Simulation summary

GGA-PBEsol gives trigonal PbCdSnS3 [P3m1] (biaxially strained by +1.5% in the (0001) plane) a lowest optical phonon at the zone centre (negative if imaginary) of 53.23 cm⁻¹.
GGA-PBEsol gives triclinic CsBr3 (caesium tribromide) [P-1] a lowest optical phonon at the zone centre (negative if imaginary) of 16.07 cm⁻¹.